{"formula": "Ca2Al3GaB4O14", "sg": "R3", "xc": "r²SCAN", "formation energy referenced to the R-3c phases of CaAl2B2O7 and CaGa2B2O7 [meV atom⁻¹]": -0.388}
{"formula": "Ca2AlGa3B4O14", "sg": "R3", "xc": "GGA-PBEsol", "formation energy referenced to the R-3c phases of CaAl2B2O7 and CaGa2B2O7 [meV atom⁻¹]": -0.627}